Computed values

Calculations on tetragonal Mn₄OF₆ (P4₂/nmc) with HSE06 yield a cell volume per atom of 12.1 Å³/atom.
Calculations on monoclinic BaCaPtAs₂ (C2/m) with r2SCAN yield a cell volume per atom of 27.2 Å³/atom.
With r2SCAN, we obtain for cubic Cu₃ZrO₄ (Pm3̄m) a cell volume per atom of 10.2 Å³/atom.
With r2SCAN, we obtain for the (010) surface of Zr4TaWTc4C5 (Pmmn) a surface energy of 1.99 J/m².
With r²SCAN+rVV10, we obtain for rhombohedral CrHfNSe₂ (R3̄m) a formation energy from the elements of -1.35 eV per atom.
Calculations on tetragonal TiMo₂In (P4₂/mmc) with r2SCAN yield a net magnetic moment μ of 0.00 μB per atom.
Calculations on monoclinic CrVSiO₄F (C2/c) with r2SCAN yield a formation energy from the elements of -2.67 eV per atom.
With r2SCAN, we obtain for tetragonal VNiPt₂ (I4/mmm) a cell volume per atom of 13.5 Å³/atom.
With r2SCAN, we obtain for tetragonal Ti₂MnFeRuCu (P4/nmm) a cell volume per atom of 13.5 Å³/atom.
With r2SCAN, we obtain for V5PdSb3 (P63/mcm) a modulus of rigidity of 32 GPa and an elastic modulus of 86 GPa.
Calculations on Mn2FeCo2 (R-3m) with r2SCAN yield a modulus of rigidity of 70 GPa and an elastic modulus of 179 GPa.
Calculations on TiPt6Cu5 (Cmmm) with r2SCAN yield a calculated band-gap energy of 0.00 eV.
Calculations on trigonal InGeRuO₆ (P312) with r2SCAN yield a cell volume per atom of 11.1 Å³/atom.
With r2SCAN, we obtain for orthorhombic Li₂B₃O₄N (Cmc2₁) a bulk elastic modulus of 183 GPa.
With r²SCAN+rVV10, we obtain for triclinic BPTeSe₃ (P1) a formation energy from the elements of 0.00 eV per atom.
Calculations on tetragonal La₅Fe₂Ga (I4/mcm) with r2SCAN yield a theoretical density of 6.49 g/cm^3, an energy relative to competing phases of 125 meV per atom, a cohesive energy E_c of 4.04 eV per atom and a D(E_F) of 0.71 per eV per atom.
Calculations on the (101̄1) surface plane of rhombohedral Rb₃BaNi₂Ir₂O₁₂ (R3m) with r2SCAN yield a surface energy of 0.42 J/m².
Calculations on monoclinic Cu₃ZnTe₄ (Cm) with r²SCAN+rVV10 yield a theoretical density of 6.41 g/cm^3, an energy relative to competing phases of 12 meV per atom, a cohesive energy E_c of 3.19 eV per atom and a D(E_F) of 0.26 per eV per atom.
With r2SCAN, we obtain for Li3Ga3Ge2Si (P-4m2) a cell volume per atom of 17.3 Å³/atom.
Calculations on Mg3Ru2In5 (Pm) with r2SCAN yield a theoretical density of 6.94 g/cm^3, an energy relative to competing phases of 112 meV per atom, a cohesive energy E_c of 3.05 eV per atom and a D(E_F) of 0.36 per eV per atom.
Calculations on orthorhombic Nb₅O₇ (Cmmm) with r2SCAN yield a formation energy from the elements of -2.48 eV per atom.
With r²SCAN+U, we obtain for monoclinic NiFeInO₄ (Pc) a largest site-resolved magnetic moment of 3.85 μ_B, a μ_0M_s of 0.00 T and an energy change from FM to the most stable non-FM ordering of -94 meV per magnetic atom. When NiFeInO4 (Fd-3m) is measured, the saturation moment per atom is 0.357 μB (slowly cooled from 1400 C).
With r²SCAN+rVV10, we obtain for Y2VTe5 (P-1) (remark: the magnetic order is undecided) a largest site-resolved magnetic moment of 1.73 μ_B, a μ_0M_s of 0.07 T, an abs(P(E_F)) of 1 % and an energy change from FM to the most stable non-FM ordering of 0.0 meV per magnetic atom.
Calculations on the (010) surface of AgPSe (Pnma) with r²SCAN+rVV10 yield a surface energy of 0.42 J/m².
Calculations on tetragonal FeAlGe₂ (P4/nmm) with r2SCAN yield a net magnetic moment μ of 0.00 μB per atom.
Calculations on Be4SiO3N2 (Cmc21) with HSE06 yield a calculated band-gap energy of 7.13 eV.
With r2SCAN, we obtain for orthorhombic Y₂ZnRuO₆ (Ibca) a formation energy from the elements of -2.49 eV per atom.
Calculations on L12 MnPt3 (Pm-3m) with r2SCAN yield a calculated band-gap energy of 0.00 eV.
Calculations on monoclinic Nb₃In (P2/m) with r2SCAN yield a formation energy from the elements of -0.02 eV per atom.
With r2SCAN, we obtain for Mn3Co2Ge5 (P3m1) a theoretical density of 6.78 g/cm^3, an energy relative to competing phases of 102 meV per atom, a cohesive energy E_c of 3.93 eV per atom and a D(E_F) of 0.35 per eV per atom.
Calculations on the (112̄4) surface plane of hexagonal TiTaB₄ (P6/mmm) with r2SCAN yield a surface energy of 2.60 J/m².
Calculations on trigonal Ta₂VMnFe₂Sb₃ (P3m1) (double counting: fixed, bands: r2scan, kelvin: 600) with r²SCAN+DMFT at 600 K with a fixed double counting yield a DMFT magnetic-ion character of the band-edge states (lesser of the two edge values, 0 if there is no gap or a broad band defines it) of 0.00 %.